Calculated properties

When SrSn3O4 (space group P-62c, #190) is calculated with r²SCAN, the r2SCAN-calculated ε_inf is 5.77.